DFT results

compound & space group & system & experiment & theory & phonon resistivity ρ$_{ph}$ perpendicular to c at T = 300 K [micro-ohm cm] & ρ$_c$ (phonon-limited, 300 K) [micro-ohm cm] & electron-phonon coupling constant λ & electronic MFP λ$_e$ (T = 300 K) [nm] \\
\hline
metallic silver & Fm$\bar{3}$m & (001) plane strained biaxially by +1.5%, remaining dimensions unchanged & unstrained Ag (Fm-3m): resistivity 1.62 μΩ cm (bulk), electron–phonon coupling constant 0.1 (point-contact (transport-like) lambda, free-electron model, point-contact spectroscopy); unstrained Ag (fcc, Fm-3m): resistivity 1.6 μΩ cm (293 K) & DFT-PBEsol & 1.844 & 1.841 & 0.135 & 47.55 \\
hcp Mg & P63/mmc & +3% biaxial strain in the (0001) plane, other dimensions held & unstrained Mg (P63/mmc): electron–phonon coupling constant 0.35 (recommended thermodynamic lambda); unstrained Mg (hcp, P63/mmc): resistivity 4.5 μΩ cm (in the basal plane, 293 K), resistivity 3.77 μΩ cm (along c, 293 K) & DFT-r2SCAN & 4.837 & 4.565 & 0.266 & 23.70 \\
CaNi2P2 & I4/mmm & on the lattice of YNi2P2 & - & DFT-PBEsol & 16.10 & 7.773 & 0.241 & 11.26 \\
B11 TiAu & P4/nmm & - & - & DFT-PBEsol & 12.49 & 29.81 & 0.229 & 9.134 \\
face-centered cubic gold & - & (001) plane strained biaxially by +2%, remaining dimensions unchanged & unstrained Au (Fm-3m): resistivity 2.4 μΩ cm (bulk value), resistivity 2.3 μΩ cm (298 K), electron–phonon coupling constant 0.13 (femtosecond pump-probe reflectivity) & DFT-r2SCAN & 4.027 & 3.981 & 0.277 & 22.52 \\
epsilon-HfH2 & I4/mmm & -0.8% biaxial strain in the (001) plane & - & DFT-r2SCAN & 14.69 & 15.02 & 0.249 & 13.63 \\
TiWN & P3m1 & in the TiWC lattice & - & DFT-r2SCAN & 23.11 & 17.98 & 0.554 & 4.862 \\
hcp zinc metal & P6$_3$/mmc & under 15 GPa pressure & Zn (P63/mmc) at ambient pressure: resistivity 5.91 μΩ cm (in the basal plane, 298 K), resistivity 6 μΩ cm (along c, heading says room temperature, text says near 0 C), electron–phonon coupling constant 0.38 (by McMillan's formula, from Tc and Debye temperature, mu* = 0.1) & DFT-r2SCAN & 3.490 & 3.287 & 0.254 & 29.04 \\